Calculated properties

Crystal, Symmetry, System, Theory, Remark, "Site energy relative to the r2SCAN minimum, B surrounded by 1 N with displaced host N, ZPE-uncorrected [eV]"
TaN, P-62m, "interstitial B, another low site, B takes a site of N and pushes that atom out, B next to 5 Ta and 1 N, host N displaced off the lattice sites, 0.06 Å from the nearest ideal N site", PBEsol on rescaled r²SCAN geometries, not checked against measurements, 0.09